DFT results

CaZnPH (P63mc), (11-20) surface, 7.9 Å film | HSE06 | computed smallest direct gap: 2.353 eV